Simulation summary

[PBEsol+SOC] Gd2Co2Si5Ge (Amm2): net magnetization = 1.36 μB/atom